DFT results

A surface Zr atom (bonded to 6 O, and to O of the adsorbate; 1.8 Å below the adsorbate-free surface's top heavy atom; one of 2 alike) beside reacted HCOOH (split into CHO2 (on Zr) and H (on O)) on hydroxylated monoclinic ZrO2(-111), with 4.5 bridging OH per nm² (coverage 0.75 per nm²) was studied in PBEsol ΔSCF on r2SCAN+rVV10 geometries (remark: its lab check passed, but had no case like this; its calibration, in a metal, may not carry over; other products may be lower; less sure for a transition metal in a compound), where its core-level Zr 3d5/2 binding energy (from the vacuum level of the adsorbate-free surface, calibrated to one measured line) equals 185.91 eV.